According to HSE06 ΔSCF on r2SCAN+rVV10 geometries, a Si atom (in Cl3Si; bonded to 3 Cl, and to O of the surface) of reacted SiCl4 (split into Cl3Si (on Hf and O) and Cl (on Hf)) on fluorinated monoclinic HfO2(001) surface with 7.6 bridging F atoms per nm² (coverage 0.95 per nm²) (remark: not checked against measurements; one of several forms of this termination; the surface is metastable, as it has a lower form; other products may be lower) has an EB(Si 2p3/2) − EB(Si 2p3/2 of Si bonded to 4 Cl in gas-phase SiCl4) of -0.99 eV.